DFT results

With PBEsol, we obtain for BaAl2Zr2O8 in P-3 a lowest optical phonon at the zone centre (negative if imaginary) of 64.12 cm⁻¹, a mean electronic relative permittivity of 3.007, a long-wavelength refractive index (mean over directions) of 1.734 and a birefringence (extraordinary less ordinary index) of 0.014.
Calculations on the Re-Ag compound Re2Ag in No. 69 with PBEsol yield a lowest optical phonon at the zone centre (negative if imaginary) of -63.01 cm⁻¹.
Calculations on the Hf-Nb-Ru-Co compound Hf3NbRu3Co in No. 38 with MACE-MPA-0 (machine-learned potential) yield a lowest optical phonon at the zone centre (negative if imaginary) of 73.42 cm⁻¹.
Calculations on Mo3NbAl2N2 in P3m1 with PET-MAD-S 1.6 (machine-learned potential) yield a lowest optical phonon at the zone centre (negative if imaginary) of 69.38 cm⁻¹.
With MACE-MPA-0 (machine-learned potential), we obtain for Na2YScTe4 (sodium yttrium scandium telluride) in No. 10 a lowest optical phonon at the zone centre (negative if imaginary) of 51.64 cm⁻¹.
Calculations on Ga3Al3P2As4 in No. 156 with GFN1-xTB (tight binding) yield a lowest optical phonon at the zone centre (negative if imaginary) of 33.94 cm⁻¹.
Calculations on C10CdMn2O10 in No. 2 with rVV10 yield a lowest optical phonon at the zone centre (negative if imaginary) of 48.83 cm⁻¹.
Calculations on Pb2ZnTe3 (lead zinc telluride) in No. 71 with SevenNet-0 (machine-learned potential) yield a lowest optical phonon at the zone centre (negative if imaginary) of -83.20 cm⁻¹.
With SevenNet-0 (machine-learned potential), we obtain for Nb3CoNi2Si3 (niobium cobalt nickel silicide) in No. 156 a lowest optical phonon at the zone centre (negative if imaginary) of 35.57 cm⁻¹.
Calculations on Au2PbSiSe4 in No. 23 with MACE-MPA-0 (machine-learned potential) yield a lowest optical phonon at the zone centre (negative if imaginary) of -32.79 cm⁻¹.
Calculations on H2MgF4 in No. 12 with r²SCAN+D3(BJ) yield a lowest optical phonon at the zone centre (negative if imaginary) of -124.3 cm⁻¹.
With PET-MAD-S 1.6 (machine-learned potential), we obtain for CdAg2SiSTe3 in No. 8 a lowest optical phonon at the zone centre (negative if imaginary) of 31.46 cm⁻¹.
With MACE-MPA-0 (machine-learned potential), we obtain for PbB2O4 in No. 66 a lowest optical phonon at the zone centre (negative if imaginary) of 29.95 cm⁻¹.
With MACE-MPA-0 (machine-learned potential), we obtain for W5VN6 (tungsten vanadium nitride) in No. 156 a lowest optical phonon at the zone centre (negative if imaginary) of 30.27 cm⁻¹.
With PBEsol, we obtain for the Mn-Co-Pt-Al compound MnCoPtAl in No. 216 a lowest optical phonon at the zone centre (negative if imaginary) of 185.0 cm⁻¹.
Calculations on Ga4AlNSb4 in No. 160 with PET-OMAD-S (machine-learned potential) yield a lowest optical phonon at the zone centre (negative if imaginary) of -124.6 cm⁻¹.
With SevenNet-l3i5 (machine-learned potential), we obtain for CuZrF6 (copper zirconium fluoride) in No. 163 a lowest optical phonon at the zone centre (negative if imaginary) of -86.04 cm⁻¹.
With PBEsol, we obtain for Fe5Ni3 in I4/mmm a lowest optical phonon at the zone centre (negative if imaginary) of -79.94 cm⁻¹.
Calculations on the Co-Pt-Ni compound Co2Pt2Ni3 in No. 160 with EAM (force field) yield a lowest optical phonon at the zone centre (negative if imaginary) of 40.48 cm⁻¹.
With PET-OMat-S (machine-learned potential), we obtain for the Fe-Co-Pb compound FeCoPb in No. 194 a lowest optical phonon at the zone centre (negative if imaginary) of 30.99 cm⁻¹.
With rVV10, we obtain for C4H8N10S8 in No. 2 a lowest optical phonon at the zone centre (negative if imaginary) of 33.55 cm⁻¹.
Calculations on ZrSn2S6 (zirconium tin sulfide) in No. 148 with rVV10 yield a lowest optical phonon at the zone centre (negative if imaginary) of -44.21 cm⁻¹.
Calculations on Hf3Zr3RhSb2 (hafnium zirconium rhodium antimonide) in No. 189 with PET-MAD-S 1.6 (machine-learned potential) yield a lowest optical phonon at the zone centre (negative if imaginary) of 80.26 cm⁻¹.
With SevenNet-l3i5 (machine-learned potential), we obtain for Ba2CoZnN (barium cobalt zinc nitride) in No. 123 a lowest optical phonon at the zone centre (negative if imaginary) of 44.24 cm⁻¹.